Computed values

Calculations on a germanium-on-gallium substitution in In2GaTe3 (space group P-3m1, No. 164) (1 in every 4 substituted) with PBE yield a substitutional energy of 0.3 eV.
With HSEsol, we obtain for a vanadium-on-tungsten substitution (site 1 of 3) in ordered W0.75Mo0.25O3 (space group P4, No. 75) (1 in every 6 substituted) (remark: doubtful) a net μ_spin per cell of 0.500 μB and a largest on-site spin moment of 0.080 μB.
With rev-vdW-DF2, we obtain for a sheet of HfSnSe2Te2 (space group Pm) (1 layer) (remark: doubtful) a work function of 5.6 eV.
Calculations on Cd4ZnTe5 (space group Imm2) with MACE-MPA-0 (machine-learned potential) (remark: without LO-TO splitting) yield a highest optical phonon frequency at Γ of 163 cm^-1.
With PBE, we obtain for neutral antisite silicon on the germanium sublattice (next to 1 Ge and 3 Si) in ordered Si0.5Ge0.5 (space group P2_1/m, No. 11) (+2% biaxial strain in the (001) plane (cubic {110}), 64-atom supercell, Ge-rich conditions) (remark: doubtful: it includes the strain energy of another functional's geometry) a defect formation enthalpy ΔHf of -0.1 eV.
Calculations on neutral antisite aluminum on the arsenic sublattice (site 1 of 2) in ordered AlAs0.5P0.25Sb0.25 (space group Pm, No. 6) (32-atom supercell, elemental reference states) with LDA (remark: doubtful: it includes the strain energy of another functional's geometry) yield a defect formation enthalpy ΔHf of 3.3 eV.
Calculations on VNbO4 (space group I4_1md, No. 109) with PBE yield a density of electronic states g(E) within roughly 0.4 eV on either side of the Fermi level of 0.394 states/eV per atom, a spin polarisation of the electronic states near the Fermi level of 80.26 % and a largest on-site spin moment of 1.620 μB.
With rev-vdW-DF2, we obtain for a tin-on-bismuth substitution (next to 6 S) in MnBi2S2Te2 (space group R3m, No. 160) (doped with 25% tin) an a of 4.053 Å, a c-axis length of 39.24 Å, an average of the 6 shortest interatomic distances from the doping site of 2.909 Å and a change in average atomic volume of -2.316 %.
With HSE06@PBE, we obtain for ordered In0.5Al0.5N (space group P3m1, No. 156) a theoretical Eg (direct) of 1.720 eV. Experiment gives In0.5Al0.5N (alloy, wurtzite, P63mc) an optical gap of 2.56 eV (film, sputtered on sapphire, degenerate n-type 10^20-10^21 cm-3, Burstein-Moss shifted).
Calculations on YCI (space group C2/m, No. 12) with PET-OMat-S (machine-learned potential) (remark: doubtful: it includes the strain energy of another functional's geometry) yield a ΔEf of -1.0 eV per atom.
With PBE+D3(BJ), we obtain for a sheet of TaSe2 (space group P63/mmc) (1 layer) a ΔEf of -0.7 eV per atom.
With PBE+D3(BJ), we obtain for YTaBr7Cl (space group P1, No. 1) an energy relative to the composition-weighted average of YTaCl8 and YTaBr8 in their P2 forms of 0.403 meV per atom.